Q: What does WC give for a CrCdSe2(11-20) slab in R3m (4.2 Å thick layer) (remark: doubtful: it includes the strain energy of another functional's geometry)?
A: The γ_surf is 0.36 J m-2.

Q: What does PBE give for a wurtzite magnesium telluride(10-10) slab (7.9 Å thick layer) (remark: doubtful: it includes the strain energy of another functional's geometry)?
A: The γ_surf is 0.31 J m-2.

Q: What does PBE give for an ordered In0.2Ga0.8As(100) slab in Imm2 (6.2 Å thick layer)?
A: The γ_surf is 0.56 J m-2.

Task: estimate the PET-OMat-S (machine-learned potential) result for a lead monosulfide(11-20) slab in P63mc (4.1 Å thick layer).
Answer: γ_surf 0.19 J m-2

Q: What does r2SCAN give for the (010) surface of Ga3AlN4 in Cm (7.9 Å film) (remark: doubtful: it includes the strain energy of another functional's geometry)?
A: The γ_surf is 2.10 J m-2.

Task: estimate the PBEsol result for the (11-20) surface of TaGe2Sb in R3m (3.7 Å film).
Answer: γ_surf 0.90 J m-2

Task: estimate the EAM (force field) result for the (010) surface of TiW7 in Cmmm (8.9 Å film).
Answer: γ_surf 2.40 J m-2

As measured, the (110) surface of ZnTe (F-43m) has a surface energy of 0.56 J/m² ((110) face, fracture energy, fracture experiments).
Q: What does PBEsol give for the (110) surface of ZnTe in F-43m (15.0 Å film)?
A: The γ_surf is 0.34 J m-2.